Calculated properties

| compound | symmetry | functional | computed direct gap Eg,dir [eV] |
|---|---|---|---|
| C1 F3 Ge1 I3 | #12 | HSEsol | 3.260 |